DFT results

AlRu$_3$Co$_2$Zr$_4$Sc$_8$ [#71] | r2SCAN | modulus of elasticity in shear 42 GPa | elastic modulus 109 GPa
BaGe [Cmcm] | r2SCAN+rVV10 | modulus of elasticity in shear 20 GPa | elastic modulus 50 GPa
OsHf$_6$Te$_2$ [#189] | r2SCAN | modulus of elasticity in shear 64 GPa | elastic modulus 167 GPa
Cr$_5$O$_{12}$ [#60] | r2SCAN+U | modulus of elasticity in shear 51 GPa | elastic modulus 122 GPa